Simulation summary

Crystal & Symmetry & Case & Functional & Remark & Result \\
\hline
Ag4TeSe5 & I4/m, no. 87 & substitutional Cl on the Se site (next to 5 Ag and 1 Te), 1/15 substitution & r2SCAN & - & mean density of states in a window of roughly ±0.4 eV centred on EF 0.430 states/eV per atom \\
Sr4Mg3 & Cmmm, no. 65 & substitutional In on the Mg site, 1/12 substitution & r²SCAN+rVV10 & - & mean density of states in a window of roughly ±0.4 eV centred on EF 0.999 states/eV per atom \\
AgCu3Al6 & P3m1 & - & r²SCAN+SOC & - & mean density of states in a window of roughly ±0.4 eV centred on EF 0.240 states/eV per atom \\
La4AsTe3 & I4/mmm, no. 139 & substitutional Cl on the Te site (site 1 of 2), x_Cl = 8.33% & HSE06 & - & mean density of states in a window of roughly ±0.4 eV centred on EF 0.429 states/eV per atom \\
AgRhF5 & C2/c, no. 15 & - & r2SCAN & - & mean density of states in a window of roughly ±0.4 eV centred on EF 0.453 states/eV per atom; spin polarization around the Fermi energy -67.43 %; largest on-site spin moment 0.421 μB \\
Mg2Y3Sc & P4/mmm, no. 123 & neutral antisite Y on the Sc sublattice, supercell size: 54 atoms & r2SCAN & - & mean density of states in a window of roughly ±0.4 eV centred on EF 1.243 states/eV per atom \\
Sc2IrCu & Fm-3m, no. 225 & - & HISS & - & mean density of states in a window of roughly ±0.4 eV centred on EF 0.431 states/eV per atom \\
orthorhombic Pd2Sn & - & substitutional Ga on the Sn site, 1/8 substitution & MS-B86bl & - & mean density of states in a window of roughly ±0.4 eV centred on EF 0.327 states/eV per atom \\
Ba4PtPd2 & I-42d, no. 122 & substitutional Au on the Pt site, 1/4 substitution & BEEF-vdW & - & mean density of states in a window of roughly ±0.4 eV centred on EF 0.557 states/eV per atom \\
CuGaGe & F-43m, no. 216 & substitutional Cd on the Ga site, 1/8 substitution & HISS & - & mean density of states in a window of roughly ±0.4 eV centred on EF 0.285 states/eV per atom \\
CdPb3S4 & Pm-3m, no. 221 & - & HSE06 & - & mean density of states in a window of roughly ±0.4 eV centred on EF 0.057 states/eV per atom \\
Sr2NiSi3 & P-62m, no. 189 & - & SOGGA & - & mean density of states in a window of roughly ±0.4 eV centred on EF 0.350 states/eV per atom \\
Sr2Pd4GeAs3 & P-4m2, no. 115 & neutral Pd vacancy (site 3 of 3), supercell size: 30 atoms & HSE06 & - & mean density of states in a window of roughly ±0.4 eV centred on EF 0.407 states/eV per atom \\
PbGeSi2C2Sn2 & C2, no. 5 & - & PBEsol & doubtful: it relaxed to a cell whose proportions differ from the given one's by over 8% & mean density of states in a window of roughly ±0.4 eV centred on EF 0.170 states/eV per atom; energy relative to the composition-weighted average of GeSiCSn and PbSiCSn in their I212121 forms 34.11 meV per atom \\
Sr4Zn3Si & Pmm2, no. 25 & neutral H at an interstitial site, supercell size: 32 atoms & PBEsol & - & mean density of states in a window of roughly ±0.4 eV centred on EF 0.727 states/eV per atom \\
Mo3RuC2N2 & P-3m1, no. 164 & substitutional Mn on the Mo site (next to 3 C and 3 N), 1/12 substitution & HSE06 & doubtful: the cells may differ in a second way, such as a distortion that only some of them made, so their differences needn't come from the stated change & mean density of states in a window of roughly ±0.4 eV centred on EF 0.363 states/eV per atom \\
Zr6Al2InN3 & Cmcm & - & PBEsol & - & mean density of states in a window of roughly ±0.4 eV centred on EF 0.382 states/eV per atom; energy relative to the composition-weighted average of Zr2InN and Zr2AlN in their P63/mmc forms 4.801 meV per atom \\
CaLaAl2Si2 & P-3m1, no. 164 & substitutional Hf on the Ca site, 1/4 substitution & r2SCAN & - & mean density of states in a window of roughly ±0.4 eV centred on EF 0.341 states/eV per atom \\
Sc9HfAl2 & P4/mmm, no. 123 & neutral Sc vacancy (site 4 of 4), supercell size: 24 atoms & vdW-DF-C09 & - & mean density of states in a window of roughly ±0.4 eV centred on EF 1.317 states/eV per atom \\
Ba2Zn4Ga3Si & P-4m2, no. 115 & neutral Ga vacancy (5-fold site), supercell size: 30 atoms & r2SCAN & - & mean density of states in a window of roughly ±0.4 eV centred on EF 0.420 states/eV per atom \\
Zr3AlO & Cmcm & neutral Al interstitial, 30-atom cell & r2SCAN & - & mean density of states in a window of roughly ±0.4 eV centred on EF 0.556 states/eV per atom \\
RhPtGa4 & P4/mmm & Zn substituting for Ga, 1 in 16 & PBEsol & - & mean density of states in a window of roughly ±0.4 eV centred on EF 0.434 states/eV per atom \\
Au4Ag7Sb & C2/m, no. 12 & neutral Ag vacancy (site 3 of 4), supercell size: 36 atoms & HSE06 & - & mean density of states in a window of roughly ±0.4 eV centred on EF 0.225 states/eV per atom \\
SrPdGe3 & I4mm, no. 107 & substitutional Cd on the Pd site, 1/5 substitution & HSE06 & - & mean density of states in a window of roughly ±0.4 eV centred on EF 0.263 states/eV per atom \\
HfNb2Mo3N6 & P312, no. 149 & substitutional Ta on the Nb site (site 2 of 2), 1/6 substitution & WC & - & mean density of states in a window of roughly ±0.4 eV centred on EF 0.377 states/eV per atom \\
Mg2Pd5P2 & P4/mmm & Au substituting for Pd (14-fold site), 1 in 20 & r2SCAN & - & mean density of states in a window of roughly ±0.4 eV centred on EF 0.216 states/eV per atom \\
Nb2PtSi2 & P4/mbm, no. 127 & substitutional Co on the Pt site, 1/6 substitution & r²SCAN+rVV10 & - & mean density of states in a window of roughly ±0.4 eV centred on EF 0.515 states/eV per atom \\
rock-salt InP & Fm-3m, no. 225 & substitutional Y on the In site, 1/16 substitution & LDA & - & mean density of states in a window of roughly ±0.4 eV centred on EF 0.500 states/eV per atom \\
BaSrMgHgN & Pmmm, no. 47 & - & r2SCAN & - & mean density of states in a window of roughly ±0.4 eV centred on EF 0.609 states/eV per atom; highest zone-center phonon frequency of the computed cell 557.7 cm^-1 \\
RhPt8Al2 & C2/m, no. 12 & - & PBEsol & - & mean density of states in a window of roughly ±0.4 eV centred on EF 0.841 states/eV per atom \\
La2ScRh4Ge3 & C222 & - & HISS & - & mean density of states in a window of roughly ±0.4 eV centred on EF 0.411 states/eV per atom \\
Rh8LiSn15 & Imm2, no. 44 & - & MS-PBEl & - & mean density of states in a window of roughly ±0.4 eV centred on EF 0.407 states/eV per atom \\